* amorphous SiO2 with 4.1 OH per nm², reaction O-Si(nPr)Cl2* + H2O → O-Si(nPr)Cl(OH)* + HCl (co-reactant's ligand exchange; following O-H* + Si(nPr)Cl3 → O-Si(nPr)Cl2* + HCl; the grafted Si is bonded to one O of the surface), 1.45 nm² cell: HSE06-D3(BJ)//r2SCAN+rVV10 (remark: not checked against measurements; one patch of a glass that a learned potential made) adsorption energy before reaction (negative if bound) -0.53 eV, reaction energy (from the separated reactants to the separated products) -0.10 eV, reaction energy (from the separated reactants to the adsorbed products, before desorption) -0.35 eV, desorption energy of the gaseous product 0.24 eV
* Si(OCH3)3(CH2CH2CH3)···Si(CH3)(OSiH3)3 reactant complex on the gas-phase pathway to Si(CH3)(OCH3)2(CH2CH2CH3) + Si(OCH3)(OSiH3)3, singlet; second reactant: a molecular model of a methyl; surface modeled: a low-k organosilicate: ωB97M-V//ωB97X-D3(BJ) (remark: not checked against measurements) enthalpy at 298 K relative to the separated reactants -32.3 kJ/mol
* GaN (gallium mononitride), complex of a vacancy on the gallium sublattice and fluorine at the nitrogen position (V_Ga–F_N), total magnetic moment 1 μB for q = 0 and 0 μB for q = -1: HSE06 hybrid DFT mass-weighted displacement ΔQ between the charge states (0/-1) 1.71 amu^½ Å, largest displacement of an atom between the charge states (0/-1) 0.11 Å
* In(NMe2)3 adsorbed on hydroxylated wurtzite ZnO(0001), with 5.6 bridging OH per nm², molecular adsorbate, areal density 0.92 nm⁻²: r2SCAN+rVV10 (remark: the slab has an unscreened polarization field; a bond of the surface opens) deformation energy of the surface 1.98 eV, deformation energy of the adsorbate 1.39 eV, interaction energy of the deformed adsorbate and surface -7.24 eV, nonlocal dispersion term of the adsorption energy -0.85 eV
* dissociation of adsorbed CC(O)CC(CF3)O into CC(O)CC(CF2)O* and F* on Al-terminated θ-CuAl2(001): harmonic transition-state theory on RPBE//rev-vdW-DF2 (remark: the surface itself rearranges) log10 of the forward rate constant in s⁻¹ (200 °C) 8.0, log10 of the forward rate constant in s⁻¹ (300 °C) 8.7, log10 of the forward rate constant in s⁻¹ (400 °C) 9.3, log10 of the backward rate constant in s⁻¹ (300 °C, per site at unit coverages) -1.2
* gas-phase reaction Mo((CH3)3CN)2(N(CH3)2)2 → Mo((CH3)3CN)2(CH3NCH2) + HN(CH3)2: r2SCAN-D4//PBE0-D3(BJ) (remark: the same calculation in ωB97M-V missed its lab check on main-group barriers; the saddle lies below the separated products) activation enthalpy at 298 K (one step) 157.1 kJ/mol
* hydrolysis of the Zr–N bond by liquid water in the Zr(OH)3-NHZr(OH)3 cluster model of an oxidized zirconium nitride surface, hydrolytic cleavage in neat water with 3 additional explicit waters: LC-ωPBE-D3(BJ)/SMD//B3LYP-D4 (remark: this method missed its lab check; includes the metal's uptake of water; the metal may hold too few waters; forms with a further bridge, which can be much lower, were left out) Gibbs energy of the reactant complex relative to the separated reactants (25 °C) -133.9 kJ/mol, Gibbs energy of the product complex relative to the separated reactants (25 °C) -189.2 kJ/mol
* NbBr5(a) + Si(a) → NbBr4(a) + SiBr(a) on NbSi2(10-12) (Si-terminated): rev-vdW-DF2 (remark: this method puts whole depositions too far uphill) reaction energy (each species adsorbed separately) -0.81 eV
* layer of (100)-oriented o-Hf0.5Zr0.5O2 with an amorphous SiO2 underlayer, Si atom (bonded to 3 O at 1.61 to 1.65 Å and 1 Si at 2.34 Å; 3.3 Å from the defect's centre; 1.6 Å into the amorphous SiO2 from the interface) at an O vacancy (charge 0; 0.7 Å into the amorphous SiO2 from the interface) in a stack: PBEsol ΔSCF on HSE06 geometries (remark: atoms' shifts narrowly missed their lab check; one small model of the interface; the alloy is an ordered stand-in; atoms move off their sites; the frozen core made Si's shifts 12% too large in test molecules) core-level Si 2p binding-energy shift (relative to the same atom without the defect) -0.58 eV, initial-state part of the Si 2p shift (relative to the same atom without the defect) -0.31 eV, final-state (screening) part of the Si 2p shift (relative to the same atom without the defect) -0.27 eV
* amorphous indium gallium zinc oxide with an atomic ratio of In:Ga:Zn = 2:1:3, Zn atom (bonded to 4 O; 3.64 Å from the defect) at interstitial H (charge -1; as H on metal; nearest metals Zn at 1.7 Å, In at 2.0 Å, Zn at 3.0 Å, In at 3.0 Å and Zn at 3.5 Å): LAK on r2SCAN geometries (remark: such values missed their lab check; a learned potential made the glass; usually not the lowest form at this charge) quadrupole coupling C_Q of ⁶⁷Zn -27.9 MHz
* P42/nmc tetragonal Hf0.5Zr0.5O2 containing 6.25% cerium on the metal sites, relaxed lattice parameters and positions (zero stress), one Hf15Zr15Ce2O64 SQS, no configurational averaging: DFT (PBEsol) shortest edge of the pseudocubic cell 5.077 Å, middle edge of the pseudocubic cell 5.082 Å, longest edge of the pseudocubic cell 5.186 Å
* clean TiO2 anatase (101), etch step *TiBr + HBr(g) → *TiBr-Br + H (on 1 O) (HBr splitting its H-Br bond; once the site has reacted with 1 HBr), 1.16 nm² surface cell: rev-vdW-DF2//r2SCAN+rVV10 (remark: not checked against measurements; other bonds change too; the product isn't quite the equation's) reaction energy (from the separated reactants to the product) -1.04 eV
* a shorted capacitor of tetragonal (P4mm) BaTiO3 (001) between SrO-ended SrRuO3(001) electrodes, 17 cation planes thick, ending in TiO2, cubic perovskite SrRuO3 strained to fit the film, abrupt single-domain model, with Zr in place of all the outermost cations at its top interface, polarized away from the top interface: RPBE on r2SCAN+rVV10 geometries (remark: not checked against measurements; a band edge is near the Fermi level in r2SCAN+rVV10, so carriers may spill into the film) shift of the top interface's electron barrier from the stoichiometric interface's -0.20 eV
* the gas-phase dissociative electron attachment e⁻ + LaOCl → LaCl⁻ + O: ωB97M-V//ωB97X-D3(BJ) (remark: not checked against measurements) thermochemical threshold energy at 0 K 6.72 eV
* Mo(CO)6 on the bare rhodium (111) surface, molecular adsorbate, areal density 1.01 nm⁻²: r2SCAN+rVV10 (remark: at best metastable, as a reacted form is lower in r2SCAN+rVV10) shortest nonbonded distance from adsorbate O to surface Rh 2.82 Å
* gaseous SnMe(vinyl), name: methyl(vinyl)tin: CCSD(T)//ωB97X-D3(BJ) (remark: not checked against measurements) vertical ionization energy 8.15 eV, adiabatic ionization energy 7.80 eV, vertical electron affinity 0.77 eV, adiabatic electron affinity 0.92 eV, anion vertical detachment energy 0.93 eV